Simulation summary

At the vdW-DF3-opt1 level, tetragonal Ru6NbTa [I4/mmm, no. 139] shows an electronic DOS in a window of about ±0.4 eV centered on the Fermi energy of 1.129 states/eV per atom. At the r2SCAN level, TiTa [P4/mmm] shows an electronic DOS in a window of about ±0.4 eV centered on the Fermi energy of 1.610 states/eV per atom. At the PBEsol level, Vac(Si) (q = 0) in orthorhombic MoNbSi [Pnma, no. 62] (24 atoms/cell) shows an electronic DOS in a window of about ±0.4 eV centered on the Fermi energy of 0.680 states/eV per atom. At the r2SCAN level, trigonal dizirconium carbide (Zr2C) [P-3m1, no. 164] shows an atomic volume of 17.5 Å^3/atom. According to HSE06, orthorhombic Sr2Ba2LiB3N6 [Fmmm, no. 69] has an atomic volume of 15.9 Å^3/atom. According to HSE06, the (010) facet of monoclinic CdMgSSe [Cm, no. 8] (6.3 Å thin film) has a mean nearest-neighbour (NN) spacing of 2.463 Å, a height difference between the highest and lowest nuclei in the film of 4.633 Å and a shortest interatomic distance d_min of 2.364 Å. At the LDA+U+SOC level, the (10-10) facet of hexagonal SnCdEu [P6_3mc, no. 186] (4.2 Å thin film) shows a work function Φ of 3.97 eV. According to PBEsol, monoclinic TiZrThO6 [Cm, no. 8] has an atomic volume of 13.6 Å^3/atom. At the r2SCAN+rVV10+SOC level, the (001) facet of orthorhombic AuLaS2 [Pmma, no. 51] (5.8 Å thin film) shows a computed Eg of 1.29 eV. At the PET-OMat-S (machine-learned potential) level, monoclinic NiHf4Ge4 [C2/m, no. 12] (remark: without LO-TO splitting) shows an ω_max(Γ) of 281 cm⁻¹. According to HSE06, the (100) facet of tetragonal TaHfVO6 [P4_2nm, no. 102] (9.5 Å thin film) has an electron affinity χ of 4.16 eV. At the PET-OMat-S (machine-learned potential) level, Vac(S) (q = 0) in monoclinic In2CuS2Se2 [C2, no. 5] (relative to the pure elements, supercell of 35 atoms) shows a formation enthalpy of 0.70 eV. According to PBEsol, B(i) (q = 0) in rhombohedral NbZr4CN4 [R-3m, no. 166] (30 atoms/cell) (remark: doubtful: it relaxed to a cell whose proportions differ from the given one's by over 8%) has an electronic DOS in a window of about ±0.4 eV centered on the Fermi energy of 0.309 states/eV per atom. According to OFR2, Tl substituting for Cd in CdIn2O4 [I41/amd] (1 in 4) (remark: doubtful) has a total magnetization of the cell of 0.109 Bohr magnetons and a maximum site-projected spin moment of 0.027 Bohr magnetons. At the r2SCAN level, vanadium at the Ti position (site 2 of 2) in hexagonal Rh3Ir3Ti2 [P-6m2, no. 187] (on 1 of 6 sublattice sites) shows an electronic DOS in a window of about ±0.4 eV centered on the Fermi energy of 0.751 states/eV per atom. According to PBEsol+DMFT, the (100) surface of NiSb2O6 [P42/mnm] (4.7 Å film) has a largest long-lived d-shell local moment in the paramagnetic state of 1.888 Bohr magnetons and a largest unscreened (instantaneous) d-shell local moment of 1.922 Bohr magnetons.